Within HSE06 on r²SCAN+rVV10 geometries, polar orthorhombic (Pca21) HfO2 with Ti on 6.25% of the cation sites ((111) film at +1% biaxial strain, one quasi-random Hf30Ti2O64 cell, uniform polarization reversal through the tetragonal structure) (remark: not checked against measurements; the tetragonal structure is distorted) is found to have a ferroelectric switching barrier of 70.8 meV per formula unit.